Calculated properties

compound	space group	method	ε_s
MgAl2Te4	I-42m	r2SCAN+rVV10	8.6
arsenopyrite-type RuSbTe	P21/c	r2SCAN+rVV10	29.8